SrLa3Al8 (P3m1), Zn substituting for Al (site 1 of 4), 1 in 24 by r²SCAN => a-axis length 5.788 Å, c-axis length 9.352 Å, mean dopant–neighbour distance over the 6 closest atoms 2.855 Å, lattice volume change on a per-atom basis -0.357 %
WNi7 (P-6m2), platinum at the nickel position (site 2 of 3), 1 in 21 by GGA-PBEsol => a-axis length 5.028 Å, c-axis length 4.076 Å, mean dopant–neighbour distance over the 12 closest atoms 2.553 Å, lattice volume change on a per-atom basis 2.145 %
Ba2TeH2 (I4/mmm) by HSE => a-axis length 4.387 Å, c-axis length 13.94 Å, density 5.002 g/cm^3, ⟨dNN⟩ 2.866 Å, shortest interatomic contact 2.663 Å
NaAgCd2In2S6 (Pm) by GGA-PBEsol => a-axis length 5.932 Å, b 4.073 Å, c-axis length 12.44 Å, density 4.298 g/cm^3, ⟨dNN⟩ 2.482 Å, lattice angle β of the conventional cell 90.06 deg
TiMnGaC (P-6m2) by r²SCAN => a-axis length 2.992 Å, c-axis length 12.73 Å
Ta2GaC (R3m), Zn substituting for Ga, 25% Zn by r²SCAN => a-axis length 3.084 Å, c-axis length 20.67 Å, mean dopant–neighbour distance over the 13 closest atoms 2.993 Å, lattice volume change on a per-atom basis 0.117 %
calcium tungstate (CaWO4) (C2/c) by r²SCAN => a-axis length 7.413 Å, b 11.34 Å, c-axis length 5.243 Å
RbTeF6, film, in (11-20) orientation,, about 8 Å thick (on the ordered crystal's own axes) by GGA-PBEsol => a-axis length 5.291 Å, b 6.968 Å, ⟨dNN⟩ 2.116 Å, distance between the outermost atomic planes 6.896 Å
In4AlP2As3 (Imm2) by r²SCAN => a-axis length 4.189 Å, b 4.200 Å, c-axis length 29.73 Å
β-osmium tetraphosphide by r²SCAN => a-axis length 4.731 Å, b 7.174 Å, c-axis length 7.563 Å, density 6.670 g/cm^3, ⟨dNN⟩ 2.208 Å, average distance from Os to its 6 nearest neighbors 2.380 Å; vs observed: density 6.73 g/cm³ (h (triclinic), 298 K, X-ray density)
Zr5Co2Ga (I4/mcm), tin at the gallium position, 1 in 4 by r²SCAN => a-axis length 7.204 Å, c-axis length 11.76 Å, mean dopant–neighbour distance over the 10 closest atoms 3.059 Å, lattice volume change on a per-atom basis 1.485 %
wolframite-type scandium niobate (P2/c), zinc at the scandium position, 1 in 8 by r²SCAN => a-axis length 4.817 Å, b 5.690 Å, c-axis length 5.081 Å, mean dopant–neighbour distance over the 6 closest atoms 2.106 Å, lattice volume change on a per-atom basis -0.271 %
Cu6InO8 (I4/mmm) by r²SCAN => a-axis length 6.457 Å, c-axis length 9.128 Å
Y2ZnO4 (C2/m), mercury at the zinc position, 1 in 4 by HSE => a-axis length 13.39 Å, b 3.557 Å, c-axis length 9.790 Å, mean dopant–neighbour distance over the 2 closest atoms 1.961 Å, lattice volume change on a per-atom basis 1.188 %
RuNi3Si4 (R3) by r²SCAN => a-axis length 6.356 Å, c-axis length 7.905 Å
Fe5Ni4 (I4/mmm), cobalt at the iron position (next to 4 Fe and 8 Ni), 1 in 15 by r²SCAN => a-axis length 7.481 Å, c-axis length 3.631 Å, mean dopant–neighbour distance over the 12 closest atoms 2.494 Å, lattice volume change on a per-atom basis -0.261 %
stannite CuZn2InS4 (I-42m) by r²SCAN => a-axis length 5.454 Å, c-axis length 10.96 Å, density 4.457 g/cm^3, ⟨dNN⟩ 2.335 Å, shortest interatomic contact 2.303 Å
Ag2ZnSiTe4 (I-4), antimony at the silicon position, 20% Sb by r²SCAN => a-axis length 6.352 Å, c-axis length 12.09 Å, mean dopant–neighbour distance over the 4 closest atoms 2.875 Å, lattice volume change on a per-atom basis 1.995 %
Fe2Pt5Ni3 (P4/mmm) by r²SCAN => a-axis length 2.714 Å, c-axis length 18.24 Å, density 15.61 g/cm^3, ⟨dNN⟩ 2.638 Å, shortest interatomic contact 2.613 Å
diamond-cubic Ge (Fd-3m), Cd substituting for Ge, 1 in 32 by r²SCAN => a-axis length 5.702 Å, mean dopant–neighbour distance over the 4 closest atoms 2.565 Å, lattice volume change on a per-atom basis 1.449 %
CaPS3, Se substituting for P in a sheet, 1 in 6 by HSE => a-axis length 6.621 Å, distance between the outermost atomic planes 3.402 Å, ΔA_atom/A_atom 1.868 %
CrIrGa2 (Fm-3m), Al substituting for Ga, 1 in 16 by r²SCAN => a-axis length 6.077 Å, mean dopant–neighbour distance over the 8 closest atoms 2.632 Å, lattice volume change on a per-atom basis -0.185 %
Pt4In (C2/c), Cd substituting for In, 1 in 6 by r²SCAN => a-axis length 6.964 Å, b 13.98 Å, c-axis length 4.183 Å, mean dopant–neighbour distance over the 13 closest atoms 2.901 Å, lattice volume change on a per-atom basis -0.142 %
La2ScRh4Ge3 (C222), Bi substituting for Ge (8-fold site), 1 in 9 by r²SCAN => a-axis length 5.961 Å, b 5.958 Å, c-axis length 10.98 Å, mean dopant–neighbour distance over the 8 closest atoms 2.918 Å, lattice volume change on a per-atom basis 2.019 %